Computed values

- YCuGeS3 (P21/m): DD-PBE0+SOC computed bandgap 1.86 eV